DFT results

When 4H-silicon carbide (-1.5% (11-20) biaxial strain) is calculated with r2SCAN, the out-of-plane strain normal to (11-20) is 0.503 %. When Sc2RuNi [P4/mmm] is calculated with HSE06 (remark: doubtful: it includes the strain energy of another functional's geometry), the formation energy per atom is -0.71 eV atom⁻¹. When SrCuGe [P-6m2] is calculated with PBEsol, the volume per atom is 22.7 Å³ per atom. We ran r2SCAN on In2AlGaTe4 [C2] and found that its K_0 is 9 GPa. When CuZnAs [Cmcm] is calculated with rVV10 (remark: without LO-TO splitting), the highest phonon wavenumber at q = 0 (without LO–TO splitting) is 234 1/cm. We ran HSE06 on BaMg2Cu2 [I4/mmm] (+1.5% axial strain in the [001] direction) and found that its volume per atom is 24.6 Å³ per atom. When Cd3Mg3Se5Te [P3m1] is calculated with r2SCAN, the CBM effective mass is 0.16 m_0. When Hf2TaSn [Ama2] is calculated with r2SCAN, the formation energy per atom is -0.14 eV atom⁻¹. We ran PET-OMAD-S (machine-learned potential) on BaSrSc4S4Se4 [C222] (P = 4 GPa) (remark: without LO-TO splitting) and found that its highest phonon wavenumber at q = 0 (without LO–TO splitting) is 401 1/cm. We ran GFN1-xTB (tight binding) on Al3PAs2 [Cmc21] and found that its Debye temperature derived from elastic moduli is 366.6 K. We ran HSE06 on BaSnO2 [Pmmn] and found that its nearest-neighbor distance averaged over all atoms is 2.147 angstrom, its lattice parameter a is 4.003 angstrom, its b-axis lattice constant is 6.394 angstrom, its unit-cell parameter c is 7.718 angstrom and its average nearest-neighbor distance at the 6-coordinate Ba site is 2.709 angstrom. When Pt4Al7Sn [P-43m] is calculated with PBEsol, the volume per atom is 17.7 Å³ per atom. We ran HSE06 on CrHfAs2 [P-3m1] (+2% (0001) biaxial strain) and found that its DOS within ~0.4 eV of E_F is 0.362 states/eV per atom, its largest local magnetic moment (spin contribution) is 3.438 μ_B, its elastic strain energy is 8.555 meV atom⁻¹ and its average in-plane stress (tensile positive) is 3.634 GPa. When Sc2SiTe [R-3m] (+2% (10-10) biaxial strain) is calculated with r2SCAN, the volume per atom is 23.7 Å³ per atom. We ran LDA on ordered Ga0.75Al0.25P [R3m] (-0.8% axial strain in the [0001] direction) and found that its calculated electronic band gap is 1.41 eV. We ran r2SCAN on Co2NiGe2 [R3m] (+1.6% axial strain in the [11-20] direction) and found that its lowest Γ-point phonon frequency excluding acoustic modes (imaginary reported as negative) is 127.0 1/cm.